First-principles data

| formula | symmetry | theory | square root of the one-axis MSD of zinc atoms at 298 K calculated with the r²SCAN functional [angstrom] |
|---|---|---|---|
| Y3Au4Zn2 | #38 | r2SCAN+rVV10, harmonic | 0.106 |